DFT results

TiNiCuAl (space group P-3m1), on the lattice of HfNiCuAl by r²SCAN → computed band gap 0.0 eV
MgPt4Sn2Sr (space group R-3m, No. 166), ε_[0001] = +0.5%, uniaxial by DFT-LDA → computed band gap 0.0 eV
Al6RhRuW4 (space group P-3m1, No. 164) by DFT-LDA → computed band gap 0.0 eV
CrB-type SiY (space group Cmcm, No. 63), +2.25% [001]/[010] shear strain by HSE → computed band gap 0.0 eV [experiment: unstrained SiY (Cmcm): band gap 0 eV (metallic, no gap)]
Se4SnV (space group C2/m, No. 12) by HSE → computed band gap 0.0 eV
delta′-NTi2 (space group I4_1/amd, No. 141) by r²SCAN → computed band gap 0.0 eV
AuScSn5 (space group P4/mmm, No. 123), lattice parameters set to ScAuIn5 values by HSE → computed band gap 0.0 eV
Ga4Sb4P5As3 (space group Pmm2), on the lattice of Ga4Al4P5As3 by sX-LDA → computed band gap 0.0 eV